Calculated properties

## SrTiO₃ (amorphous), reaction Sr-O + NH3 → Sr-NH2 + H-O of one molecule with one Sr-O bond, at one 2.41 Å Sr–O bond chosen for a low-energy transition state, attacked Sr bonded to 7 O, leaving O bonded to 2 Ti and 1 Sr at 106° and 159° to that bond, in the product
r2SCAN+rVV10 results
remark: a learned potential made the glass; other bonds change too; the attacked bond doesn't fully break
Bader charge on the attacked Sr atom: 1.63 e
atoms-in-molecules (AIM) net charge of the leaving oxygen: -1.37 e
Bader charge on the N atom of the molecule: -1.38 e
QTAIM charge of the transferred H atom: 0.63 e